Formula	Case	Method	Remark	Result
clean Ru(0001)	HfCl4 adsorbed on a full inhibitor layer of acetone (bound by acetone → C3H5O* + ½ H2; 4.4 per nm²), 10 Pa gas pressure, 1.57 nm² cell	transition-state theory on r2SCAN+rVV10	not checked against measurements; it binds more strongly between the inhibitors; rates may be too high at low temperature; the inhibitors move aside, over an unknown barrier; with estimated vibrations	log10(θ) at adsorption-desorption equilibrium for the intact molecule, 250 °C, reactions ignored -7.3
amorphous HfO2 with 6.7 OH/nm²	trichloro(cyclopentadienyl)hafnium adsorbed on a full inhibitor layer of acetic acid (bound by AcOH + OH* → C2H3O2* + H2O; 6.7 per nm²), less one molecule per cell,, 10 Pa gas pressure, 1.19 nm² cell	transition-state theory on HSE06-D3(BJ)//r2SCAN+rVV10	not checked against measurements; one patch of a glass that a learned potential made; with estimated vibrations	log10(θ) at adsorption-desorption equilibrium for the intact molecule, 250 °C, reactions ignored -2.0
methylated amorphous SiO2 (a model of SiOCH), with 2.8 Si-CH3 and 1.4 OH per nm², carrying the product of O-H* + Ru(dmpd)2 → O-Ru(dmpd)* + Hdmpd	H2 adsorbed, 10 Pa gas pressure, 1.45 nm² cell	transition-state theory on HSE06-D3(BJ)//r2SCAN+rVV10	not checked against measurements; one patch of a glass that a learned potential made; the precursor's own reaction is doubtful; the slab may have a lower form	log10(θ) at adsorption-desorption equilibrium for the intact molecule, 250 °C, reactions ignored -5.9
clean Cu(111)	(2,4-dimethylpentadienyl)(ethylcyclopentadienyl)ruthenium adsorbed on a full inhibitor layer of butanethiol (bound by BuSH → C4H9S* + ½ H2; 6.1 per nm²), less one molecule per cell,, 10 Pa gas pressure, 1.48 nm² cell	transition-state theory on rev-vdW-DF2//r2SCAN+rVV10	not checked against measurements; with estimated vibrations	log10(θ) at adsorption-desorption equilibrium for the intact molecule, 250 °C, reactions ignored -10.6
bare TiN(100) surface	Mo(CO)6 adsorbed on a full inhibitor layer of diethyl sulfide (bound by Et2S → C2H5S* + C2H5*; 2.2 per nm²), less one molecule per cell,, 10 Pa gas pressure, 1.78 nm² cell	transition-state theory on r2SCAN+rVV10	not checked against measurements; the inhibitors move aside, over an unknown barrier; with estimated vibrations	log10(θ) at adsorption-desorption equilibrium for the intact molecule, 250 °C, reactions ignored -2.9
clean W(110)	WF6 adsorbed on a full inhibitor layer of acetylacetone (enol) (bound by Hacac → C5H7O2* + ½ H2; 2.7 per nm²), less one molecule per cell,, 10 Pa gas pressure, 1.48 nm² cell	transition-state theory on rev-vdW-DF2//r2SCAN+rVV10	not checked against measurements; with estimated vibrations	log10(θ) at adsorption-desorption equilibrium for the intact molecule, 400 °C, reactions ignored 0.0
silicon (100)-(2×1) surface in which every dimer carries one OH group and one hydrogen atom (OH always on the same side of the row)	tricarbonyl(trimethylenemethane)ruthenium adsorbed on a full inhibitor layer of (dimethylamino)trimethylsilane (bound by SiMe3(NMe2) + H* → SiC3H9* + C2H7N; 3.4 per nm²), less one molecule per cell,, 10 Pa gas pressure, 1.18 nm² cell	transition-state theory on r2SCAN+rVV10	not checked against measurements; with estimated vibrations	log10(θ) at adsorption-desorption equilibrium for the intact molecule, 250 °C, reactions ignored -7.2
wurtzite CoO(0001) with 5.7 bridging OH per nm² (a model of cobalt's native oxide)	bis(ethylcyclopentadienyl)ruthenium adsorbed on a full inhibitor layer of 3-hexyne (bound by hexyne + H* → C6H11*; 2.8 per nm²), less one molecule per cell,, 1.40 nm² cell, gas at 10 Pa	transition-state theory on rev-vdW-DF2//r2SCAN+rVV10	not checked against measurements; this method nearly closes the oxide's gap; with estimated vibrations	log10(θ) at adsorption-desorption equilibrium for the intact molecule, 250 °C, reactions ignored -7.3
OH/H-terminated Si0.5Ge0.5(100) (Si-OH and Ge-H on every dimer, alternating from side to side along the row)	tricarbonyl(trimethylenemethane)ruthenium adsorbed on a full inhibitor layer of (dimethylamino)trimethylsilane (bound by SiMe3(NMe2) + H* → SiC3H9* + C2H7N; 3.3 per nm²), 10 Pa gas pressure, 1.22 nm² cell	transition-state theory on HSE06-D3(BJ)//r2SCAN+rVV10	not checked against measurements; one random arrangement of the alloy; with estimated vibrations	log10(θ) at adsorption-desorption equilibrium for the intact molecule, 250 °C, reactions ignored -9.9